MACE-MPA-0 (machine-learned potential) gives HfVO4 (I-4m2, No. 119) an atomic volume of 12.8 Å3/atom.